Simulation summary

clean GaN(000$\bar{1}$) 2x2, Ga adatom model, reaction N2H4(g) → N2H3* + H* (dissociative adsorption; N2H3 goes to the Ga adatom and H to the N rest atom) at an adatom and the nearest rest atom (bare Ga and bare N), in-plane supercell area 1.05 nm² / r2SCAN+rVV10 / TS distance between the N and Ga atoms that become bonded: 2.04 angstrom / TS distance between the H and N atoms that become bonded: 1.43 angstrom / R(N-H) in the transition-state geometry, bond broken: 1.27 angstrom / lower bound on ν$_{imag}$ at the transition state: 1149 cm-1
Ru(cymene)(chd) adsorbed on Ru(10-15), chd: 1,3-cyclohexadiene, cymene: p-cymene / RPBE//rev-vdW-DF2 (remark: the same calculation in rev-vdW-DF2 missed its lab check on binding energies) / harmonic Gibbs free energy of adsorption at 10 Pa and 200 °C: -0.67 eV / harmonic Gibbs free energy of adsorption at 10 Pa and 300 °C: -0.35 eV / harmonic Gibbs free energy of adsorption at 10 Pa and 400 °C: -0.04 eV
reaction Al(N(CH3)2)(EtCp)* → Al(N(CH3)2)* + (EtCp)* on Al-terminated RuAl(100) / rev-vdW-DF2 / stretched Al-C bond length in the TS geometry (bond breaking): 2.51 angstrom / modulus of the imaginary harmonic frequency of the transition structure on a rigid slab: 47 cm-1 / q$_{Bader}$(ads) at the TS: -0.93 e / zero-point energy correction to the forward activation energy: -0.06 eV
gaseous Ga(NCO)⁻, doublet, anion of: (isocyanato)gallium / ωB97X-D3(BJ) / Ga partial atomic charge (Hirshfeld): -0.39 e / Hirshfeld charge on the isocyanato ligand: -0.61 e / spin population (Hirshfeld) of the gallium atom: 0.91 / Hirshfeld spin population on the isocyanato ligand: 0.09
Ge–Ge oxidation in Ge(GeH$_3$)$_2$F–GeH$_3$ (Ge cluster model) by CH3CO3H(aq), one-step oxidation, [etchant] = 1 M, 3 extra explicit H2O / ωB97M-V/SMD//B3LYP-D4 (remark: this method missed its lab check) / electronic energy of the pre-reaction complex with respect to the separated reactants: -38.1 kJ/mol / electronic energy of the post-reaction complex with respect to the separated reactants: -422.2 kJ/mol
vapor-phase conversion of IrCl3 into IrH(SiH3)Cl3 via SiH4 oxidative addition / CCSD(T)//ωB97X-D3(BJ) (remark: the same calculation in ωB97M-V missed its lab check on transition metals' reaction enthalpies; a ground state's spin is unsure; a species has a lower, rearranged form; strong spin-orbit coupling is left out) / enthalpy of reaction at 298 K: -116.8 kJ/mol
dissociation of an isolated CClBrI$_2$ molecule into CBrI$_2$ and Cl⁻ upon capture of a free electron / CCSD(T)//ωB97X-D3(BJ) (remark: not checked against measurements) / thermodynamic threshold energy at 0 K: -0.72 eV
gas-phase reaction SbH2(SiMe3) → SbH + SiHMe3 / PBE0-D3(BJ) (remark: not checked against measurements) / reaction enthalpy at 298 K: 131.8 kJ/mol / ΔS(298 K, 1 bar) for the reaction: 127 J/(mol K)
SiGe (F-43m) with Bi on 6.25% of the Ge sites (1.5×10²¹ cm⁻³), ordered alloy, periodic array of neutral dopants, at the undoped r2SCAN lattice, no spin-orbit coupling / HSE06 on r2SCAN geometries (remark: this method missed its lab check) / computed change in the gap between the host-like VBM and CBM on doping: -0.149 eV
bare β-Si3N4(0001), band of the antisymmetric C-H stretch of CH2 bonded to C and N (one mode per cell) at the reacting site after the step Hf(NEtMe)4 → Hf(NEtMe)3* + NEtMe*, 1.5 nm² cell / DFT (PBEsol) (remark: such values missed their lab check in r2SCAN+rVV10; the product may have lower forms) / harm. freq.: 2848 cm-1
an O vacancy with added N near the interface of amorphous SiO2 on amorphous InGaZnO4 (model 2), 6.6 Å into the amorphous InGaZnO4 from interface 1 / HSE06 hybrid DFT (remark: one site in one model; this method missed its lab check) / isotropic hyperfine coupling constant A$_{iso}$ of the 14N nucleus with the most spin density, charge state 0: 30.7 MHz
gaseous AlH2(OtBu), name: (tert-butoxo)dihydridoaluminium / B2GP-PLYP-D3(BJ)//ωB97X-D3(BJ) (remark: not checked against measurements; the ion is at best metastable) / adiabatic electron affinity (EA_a): 0.02 eV / anion vertical detachment energy: 0.85 eV
La2Rh7 in R-3m, r2SCAN structure / HSE06 hybrid DFT / mean Fermi velocity v$_F$: 4.74 ×10⁵ m/s
reaction TiF$_3$(OH)(g) + e⁻ → TiF$_2$(OH)⁺(g) + F(g) + 2e⁻ / ωB97M-V//ωB97X-D3(BJ) (remark: not checked against measurements) / thermodynamic threshold energy at 0 K: 14.31 eV
Ni$_2$Al$_3$ in #164, vacant Al site, Wyckoff multiplicity 1, site symmetry -3m. / r2SCAN meta-GGA / defect relaxation volume (135-site supercell): -4.8 Å³
platinum (Pt) in #225, H bound to a monovacancy, H adjacent to 3 Pt / RPBE on rescaled r2SCAN geometries (remark: run without spin, though r2SCAN would give the crystal moments) / interstitial H–vacancy binding energy without zero-point correction (positive = attractive): 0.50 eV / H–vacancy binding energy (relative to interstitial H, positive for attraction, with r2SCAN ZPE correction): 0.51 eV
Σ51 [1$\bar{1}$0](117) symmetrical tilt grain boundary in face-centered cubic silver / r2SCAN meta-GGA (remark: not checked against measurements) / work of separation from the relaxed surface energies of the pristine crystal: 1.69 J/m2 / W$_{sep}$ (perfect crystal, cleaved on the boundary planes): 2.13 J/m2
vanadium on W's site in free-standing monolayer WSe2 (2H) under 2% biaxial compression / HSE06 hybrid DFT (remark: a hybrid suits the metal reservoir poorly; a lower bound, as the guest's own compounds aren't counted; not checked against measurements) / formation energy of the neutral defect under W-rich conditions, with μ_V referenced to bcc V: -0.20 eV / formation energy of the neutral defect under Se-rich conditions, with μ_V referenced to bcc V: -2.10 eV
scandium trialuminide (Al$_3$Sc) in #221, H hopping between interstitial positions, tunneling neglected, 1 bar H$_2$, assuming a dilute solution and no compound formation / PBEsol + harmonic transition-state theory on rescaled r2SCAN geometries and vibrations (remark: not checked against measurements) / common logarithm of the permeability coefficient in atoms per metre per second at 100 °C: 9.1 / common logarithm of the permeability coefficient in atoms per metre per second at 400 °C: 13.6 / common logarithm of the permeability coefficient in atoms per metre per second at 800 °C: 15.7
Si(100)-(2×1) with one OH and one H coadsorbed on each dimer in a non-alternating arrangement along the row, Cl atom (bonded to Al; accepting an H bond from O) of intact adsorbed AlMe2Cl, adsorption density 0.85 nm⁻² / PBEsol ΔSCF on r2SCAN+rVV10 geometries (remark: not checked against measurements) / core-level Cl 2p3/2 binding-energy shift (relative to Cl bonded to Al in gaseous AlMe2Cl): -2.20 eV
CH$_3$C(CH$_2$)CH$_2$ on the (110) surface of tungsten / r2SCAN+rVV10//rev-vdW-DF2 (remark: the same calculation in rev-vdW-DF2 missed its lab check) / E$_f$ (vs. CH$_4$(g), H$_2$(g)): 1.46 eV
non-crystalline HfO$_2$ with 6.7 surface OH groups per square nanometer, inhibitor layer of isopropanol (bound by iPrOH + OH* → C3H7O* + H2O), in-plane cell area 1.19 nm² / optB88-vdW//r2SCAN+rVV10 (remark: r2SCAN+rVV10 missed its lab check on layers' densities and losses; one patch of a glass that a learned potential made) / stepwise reaction energy per added molecule for a coverage increase from 0 to 0.8 molecules/nm²: -0.26 eV / stepwise reaction energy per added molecule for a coverage increase from 0.8 to 1.7 molecules/nm²: -0.31 eV / stepwise reaction energy per added molecule for a coverage increase from 1.7 to 2.5 molecules/nm²: -0.32 eV / stepwise reaction energy per added molecule for a coverage increase from 2.5 to 3.3 molecules/nm²: -0.01 eV / stepwise reaction energy per added molecule for a coverage increase from 3.3 to 4.2 molecules/nm²: -0.20 eV
O in an interstitial site at the commensurate NiAl(110)/3C-SiC(111) interface with Si termination on the SiC side, one impurity atom per 1.16 nm², near-coincidence match of 10:14 surface cells, in-plane rotation 10.9°, misfit accommodated by straining SiC 1.4% and -0.6% / r2SCAN meta-GGA (remark: not checked against measurements; an idealized interface, with no sites tried inside the SiC; includes a transfer of charge that parted faces wouldn't have) / E$_{FS}$^seg, bulk NiAl interstitial site to SiC fracture surface (negative if bound): -3.36 eV
gaseous VBr, name: vanadium monobromide / CCSD(T)//ωB97X-D3(BJ) (remark: not checked against measurements) / adiabatic ionisation energy: 7.35 eV / EA_v: 1.27 eV